Crystal	Method	Remark	Forward activation barrier from the adsorbed reactant [eV]
the reaction cyclo[CH2CH2CH2CH2CH]* → cyclo[CH2CH2CH2CHCH]* + H* on Ni/Si-terminated NiSi(010) (axes b < a < c)	rev-vdW-DF2	this method missed its lab check	1.03